First-principles data

Q: What does r2SCAN give for GdNiZn(10-10) in P-62m (terminated by half a plane of Zn, with GdNiZn beneath)?
A: The work function is 3.53 eV.

Q: What does r2SCAN give for the (110) surface of Sr5Ag2Zn in I4/mcm (ending in Ag over Sr4Ag2)?
A: The work function is 3.03 eV.

Task: estimate the r2SCAN result for the (0001) surface of Cu2Cr3GeS8 in R-3m (ending in Cu over 3 S).
Answer: work function 5.96 eV

Task: estimate the r2SCAN result for the (001) surface of YNi2Ge2 in I4/mmm (ending in Ge over 2 Ni).
Answer: work function 4.58 eV

Q: What does r2SCAN give for the (110) facet of cubic diamond (carbon) (terminated by half a plane of C, with C beneath)?
A: The work function is 4.82 eV.
Measurements on C (diamond, Fd-3m) find a work function of 4.8 eV (p-type).

Task: estimate the r2SCAN result for the (113) surface of Mo3Cr2MnB4 in Amm2 (ending in MoB over B).
Answer: work function 4.50 eV

Q: What does r2SCAN give for CoPt4(101) in I4/mmm (Pt-terminated, with Pt and Pt beneath)?
A: The work function is 5.19 eV.

Task: estimate the r2SCAN result for LaMgPdGe2(001) in I-4m2 (terminated by half a plane of Ge, with La beneath).
Answer: work function 3.98 eV

Task: estimate the r2SCAN result for ScMgPd2Ga2(10-10) in P-3m1 (terminated by half a plane of PdGa, with ScMg beneath).
Answer: work function 4.33 eV

Task: estimate the r2SCAN result for the (01-12) surface of Mg23Al30 in R-3 (ending in Mg (out of MgAl) over MgAl and Al).
Answer: work function 3.78 eV

Task: estimate the r2SCAN+rVV10 result for La8IrSe4S3(0001) in R-3m (terminated by 4 La, with IrS3 beneath).
Answer: work function 3.37 eV

Task: estimate the r2SCAN result for the (001) surface of CaLa5Y6 in C2/m (ending in CaLa2 over 3 Y).
Answer: work function 2.70 eV

Q: What does r2SCAN give for Zr5AlSn3(10-11) in P63/mcm (Sn-terminated, with Zr beneath)?
A: The work function is 3.88 eV.

Task: estimate the r2SCAN result for La7Pt3(0001) in P63mc (La-terminated, with 3 La beneath).
Answer: work function 2.71 eV

Task: estimate the r2SCAN result for CaPd2Ge2(101) in I4/mmm (terminated by half a plane of Ca, with Pd beneath).
Answer: work function 3.36 eV

Task: estimate the r2SCAN result for VGa(100) in P4/mmm (terminated by half a plane of V, with Ga beneath).
Answer: work function 4.04 eV

Task: estimate the r2SCAN result for HfRh4Zn3(101) in P4/mmm (terminated by half a plane of Rh, with HfZn beneath).
Answer: work function 4.17 eV

Q: What does r2SCAN give for MgV6O15(100) in Cm (O-terminated, with Mg beneath)?
A: The work function is 5.66 eV.

Task: estimate the r2SCAN result for Bi2CuSnS5(001) in Cmc21 (S-terminated, with Bi beneath).
Answer: work function 4.26 eV

Task: estimate the r2SCAN result for C14 TiZn2(10-10) in P63/mmc (Ti2Zn-terminated, with 2 Zn beneath).
Answer: work function 4.09 eV

Q: What does r2SCAN give for Sc4IrCu2Al(0001) in R-3m (Cu-terminated, with Sc beneath)?
A: The work function is 3.30 eV.

Q: What does r2SCAN give for Sr2NiO4(311) in Fd-3m (O-terminated, with Sr beneath)?
A: The work function is 3.04 eV.

Task: estimate the r2SCAN result for Fe5B6(001) in Cmmm (Fe2B4-terminated, with Fe3B2 beneath).
Answer: work function 4.89 eV

Task: estimate the r2SCAN result for the (301) surface of Pd8Ge in I4/mmm (ending in Pd8Ge over Pd8Ge).
Answer: work function 5.05 eV

Q: What does r2SCAN give for CaAuSb(0001) in P63mc (Ca-terminated, with Sb beneath)?
A: The work function is 3.11 eV.

Q: What does r2SCAN+rVV10 give for MgHg4Se5(103) in I-4m2 (Hg-terminated, with Se, Hg, Se, Hg, Se and Mg beneath)?
A: The work function is 4.42 eV.

Q: What does r2SCAN give for orthorhombic MnNiGe(001) (Mn-terminated, with Ge beneath)?
A: The work function is 4.43 eV.

Task: estimate the r2SCAN result for Mo2AlC(01-12) in R3m (Mo-terminated, with C, Mo and Al beneath).
Answer: work function 4.02 eV

Task: estimate the r2SCAN result for the (111) surface of Ru2TiGe in Fm-3m (ending in half a plane of Ru over Ge).
Answer: work function 4.56 eV

Task: estimate the r2SCAN+rVV10 result for SrAgBi(10-12) in P63/mmc (AgBi-terminated, with 2 Sr beneath).
Answer: work function 3.48 eV

Q: What does r2SCAN give for Sc6IrTe2(0001) in P-62m (Sc3Ir-terminated, with Sc3Te2 beneath)?
A: The work function is 3.41 eV.

Task: estimate the r2SCAN+rVV10 result for the (100) surface of Ba2GaSnAs in P21/m (ending in As over Ba).
Answer: work function 2.92 eV